DFT results

Task: estimate the r²SCAN result for the Mg-Pd-Bi compound MgPdBi (space group F-43m).
Answer: crystallographic density Dx 8.36 g/cm3, decomposition energy (negative if stable) -23 meV atom⁻¹, E_coh 3.20 eV per atom and density of states at the Fermi level 0.37 per eV per atom